DFT results

1. diamond cubic Si in Fd-3m, (110) surface, 15.4 Å film, hydrogen-capped: PBEsol slab thickness between the outermost non-H nuclei 13.43 Å, closest contact distance among atoms other than hydrogen 2.345 Å
2. SiSn(0001) in R3̄m, 6.9 Å film, hydrogen-capped: LDA slab thickness between the outermost non-H nuclei 3.985 Å, closest contact distance among atoms other than hydrogen 2.329 Å
3. SnSi₂Ge₃(010) in Imm2, 12.1 Å film, hydrogen-capped: PBEsol slab thickness between the outermost non-H nuclei 10.29 Å, closest contact distance among atoms other than hydrogen 2.383 Å
4. SnSi₃(010) in Fmm2, 19.2 Å film, hydrogen-capped: PBEsol slab thickness between the outermost non-H nuclei 17.91 Å, closest contact distance among atoms other than hydrogen 2.358 Å
5. Ge in Ia-3, (110) surface, 7.3 Å film, hydrogen-capped: LDA slab thickness between the outermost non-H nuclei 6.920 Å, closest contact distance among atoms other than hydrogen 2.390 Å
6. hexagonal diamond (carbon), (0001)-oriented surface, 8.3 Å film, hydrogen-capped: PBEsol slab thickness between the outermost non-H nuclei 6.724 Å, closest contact distance among atoms other than hydrogen 1.525 Å
7. Si2GeSn in P3m1, (11-20) surface, 6.1 Å film, hydrogen-capped: PBEsol slab thickness between the outermost non-H nuclei 4.210 Å, closest contact distance among atoms other than hydrogen 2.393 Å
8. SiGe(110) in Imm2, 6.9 Å film, hydrogen-capped: r2SCAN slab thickness between the outermost non-H nuclei 4.577 Å, closest contact distance among atoms other than hydrogen 2.365 Å